Computed values

Formula	Symmetry	System	Method	Remark	Magnetic moment [μB per atom]
TaMnRh$_{2}$	P4/mmm, tetragonal	-	r²SCAN	doubtful: it relaxed to a cell whose proportions differ from the given one's by over 8%	0.97
Sc$_{2}$CrS$_{4}$	C2/m, monoclinic	-	GGA-PBEsol	-	0.39
Co$_{3}$RuAl$_{2}$	P4mm, tetragonal	-	BEEF-vdW	-	0.81
EuMoCoP2	I-4m2	-	GGA-PBEsol	-	1.36
NiCo2GeSi2	P4mm	-	HISS	-	0.31
WVTe4	Amm2	-	r²SCAN	-	0.17
BaSrCrTaO6	F-43m	at 2 GPa	mTASK	not the ground state	0.30
BaMn$_{2}$Bi$_{2}$	I4/mmm, tetragonal	pressure: 1 GPa	BEEF-vdW	-	0.00
MnZn3Te4	P-42m	+0.8% biaxial strain in the (110) plane	HSE	-	0.00
Sc$_{2}$CoIn	P4/mmm, tetragonal	under biaxial strain of -1% in the (100) plane	GGA-PBEsol	-	0.15
CoRuAg	I4mm, tetragonal	-	r²SCAN	-	0.78
MgFeF$_{6}$	R$\bar{3}$, rhombohedral	under biaxial strain of +0.8% in the (0001) plane	GGA-PBEsol	doubtful: two programs disagree under PBEsol	0.50
Fe$_{4}$Al$_{3}$	I4/mmm, tetragonal	uniaxially strained by +1.5% along [001]	GGA-PBEsol	-	1.05
Eu$_{2}$FeH$_{6}$	Fm$\bar{3}$m, cubic	under biaxial strain of +1% in the (001) plane	GGA-PBEsol	-	1.56
Co$_{2}$RuSn	Fm$\bar{3}$m, cubic	-	WC	-	1.01
EuPdGe$_{3}$	I4mm, tetragonal	-	GGA-PBEsol	-	1.35
BaNi$_{3}$Li$_{2}$	P6/mmm, hexagonal	lattice fixed to that of BaNi$_{3}$Zn$_{2}$	TM	-	0.00
Nb$_{4}$Co$_{5}$Ir$_{3}$	P2/m, monoclinic	-	HSE	-	0.89
η-Mn$_{3}$N$_{2}$	I4/mmm, tetragonal	under biaxial strain of +3% in the (001) plane	AM05	-	0.00
MnCd$_{3}$O$_{4}$	Pmmm, orthorhombic	lattice fixed to that of MgCd$_{3}$O$_{4}$	GGA-PBEsol	-	0.61
SrCr$_{2}$C$_{2}$	I4/mmm, tetragonal	under biaxial strain of +1% in the (001) plane	GGA-PBEsol	-	0.00
ordered MnGeS$_{0.5}$Te$_{1.5}$	R3m, rhombohedral	-	GGA-PBEsol	not the ground state	1.19
GdCuOSe	P4/nmm, tetragonal	-	r²SCAN	-	1.75
Ge$_{2}$MnSe$_{4}$	R$\bar{3}$m, rhombohedral	pressure: 1 GPa	r²SCAN	-	0.52
NiC$_{2}$N$_{2}$SeS	Cm, monoclinic	+3% [010] uniaxial strain, lateral dimensions fixed	TASK	-	0.29
VInAsF$_{6}$	P3, trigonal	lattice fixed to that of VInSbF$_{6}$	mBJ	-	0.33
Mo$_{2}$NiGa	F$\bar{4}$3m, cubic	lattice fixed to that of Fe$_{2}$NiGa	r²SCAN-L	-	0.11
DyY$_{2}$Si$_{6}$	R$\bar{3}$m, rhombohedral	-	PBEsol+SOC	-	0.47
FeScF$_{6}$	R$\bar{3}$, rhombohedral	lattice fixed to that of FeAuF$_{6}$	r²SCANh	-	0.62
FeIr$_{2}$Al$_{3}$	P4/mmm, tetragonal	-	DFT-LDA	-	0.00
Fe$_{2}$Rh	Fd$\bar{3}$m, cubic	-	PBEsol+SOC	-	1.43
MnAl$_{2}$Te$_{4}$	I$\bar{4}$2m, tetragonal	shear strain of +1.12% between the [001] and [110] directions	GGA-PBEsol	-	0.00